{"compound": "Mo2W2TaC5", "space_group": "P3m1, No. 156", "system": "vanadium atom occupying a W lattice site (site 1 of 2), site fraction 1/8", "method": "PBEsol", "substitution energy E_sub [eV]": 0.34}
{"compound": "cubic Ag2O", "system": "P_{O} center, site fraction 1/8", "method": "SevenNet-l3i5 (machine-learned potential)", "substitution energy E_sub [eV]": 1.27}
{"compound": "Ge5Si3", "space_group": "P3m1, No. 156", "system": "P_{Si} center (site 3 of 3), site fraction 1/12", "method": "SevenNet-0 (machine-learned potential)", "substitution energy E_sub [eV]": 0.07}
{"compound": "K2NaCl3", "space_group": "P-3m1", "system": "O substituting for Cl (next to 6 K), 1 in 12", "method": "PBEsol", "substitution energy E_sub [eV]": 3.09}
{"compound": "HfSiC2", "space_group": "P63mc", "system": "Sb substituting for Si, under +0.8% of biaxial strain in the (0001) plane (on the ordered crystal's own axes), 1 in 8", "method": "r²SCAN", "substitution energy E_sub [eV]": 2.51}
{"compound": "AlSc5N6", "space_group": "P2/m, No. 10", "system": "O_{N} center (site 2 of 4), site fraction 1/12", "method": "MACE-MPA-0+D3(BJ) (machine-learned potential)", "substitution energy E_sub [eV]": -3.26}
{"compound": "CoSi2", "space_group": "I4/mmm, No. 139", "system": "Sn_{Si} center, -1.2% (001) epitaxial strain, dopant fraction 1/16", "method": "SCAN", "remark": "doubtful: it includes the strain energy of another functional's geometry", "substitution energy E_sub [eV]": 1.83}
{"compound": "cristobalite-type BPO4", "system": "Si_{P} center, site fraction 1/5", "method": "r²SCAN", "substitution energy E_sub [eV]": 1.57}
{"compound": "NbSrO3", "space_group": "C2/m, No. 12", "system": "N_{O} center (4-fold site), site fraction 1/18", "method": "SevenNet-0 (machine-learned potential)", "substitution energy E_sub [eV]": 2.42}
{"compound": "ScLiS2", "space_group": "R-3m, No. 166", "system": "P_{S} center, site fraction 1/26", "method": "AM05", "remark": "doubtful: it includes the strain energy of another functional's geometry", "substitution energy E_sub [eV]": 3.32}
{"compound": "YAl2", "space_group": "Fd-3m", "system": "La substituting for Y, 1 in 8", "method": "rev-vdW-DF2", "remark": "doubtful: it includes the strain energy of another functional's geometry", "substitution energy E_sub [eV]": 0.36}
{"compound": "SnCoNb", "space_group": "I-4m2, No. 119", "system": "Fe_{Co} center, -1.5% (001) epitaxial strain, dopant fraction 1/8", "method": "WC", "remark": "doubtful: it includes the strain energy of another functional's geometry", "substitution energy E_sub [eV]": 0.98}